{"formula": "orthorhombic NbW2MoSe8", "sg": "Pmm2", "case": "Sb dopant on a Se site (Sb_Se) (next to 2 Nb and 1 W), 6.25% Sb doping", "xc": "r2SCAN+rVV10", "remark": "doubtful: the average over energy may be far from the value at the Fermi level itself, and can even change the other way", "density of states within about 0.4 eV of the Fermi energy [states/eV per atom]": 0.257}
{"formula": "rhombohedral Cu2InAlO4(11-20) surface", "sg": "R-3m", "case": "6.1 Å thick layer", "xc": "r²SCAN", "CBM depth below vacuum [eV]": 4.1}
{"formula": "monoclinic Al4SiO8", "sg": "C2/m", "xc": "GGA-PBEsol", "atomic volume [Å³ per atom]": 10}
{"formula": "Ca2AgSi", "case": "(010) film, thickness ≈ 8 Å, indices referred to the ordered cell, Cd substituted for the outermost Ag", "xc": "PBE+rVV10L", "WF [eV]": 3.0}
{"formula": "tetragonal CsPbBr2Cl", "sg": "P4/mmm", "xc": "GGA-PBEsol", "bulk elastic modulus [GPa]": 23}
{"formula": "monoclinic ordered Bi2Se1.5S1.5", "sg": "P2/m", "xc": "PBE0", "remark": "doubtful: it includes the strain energy of another functional's geometry", "alloy formation enthalpy from the R-3m parent compounds Bi2Se3 and Bi2S3 [meV per atom]": 6.683}
{"formula": "alpha-LiAlO2", "sg": "R-3m", "case": "(11-20) surface, 8.5 Å film", "xc": "r²SCAN", "remark": "doubtful: it includes the strain energy of another functional's geometry", "surface energy per unit area [J m-2]": 2.2}
{"formula": "HfSeTe", "sg": "P3m1", "xc": "SCAN", "Fermi-level density of states [states/eV per atom]": 0.153, "average electron speed at the Fermi level [10⁵ m/s]": 3.336}